Computed values

HfRhGe (Pnma), r2SCAN structure, axes b < a < c by r²SCAN+SOC → v_F (Fermi-surface average) 2.99 ×10⁵ m/s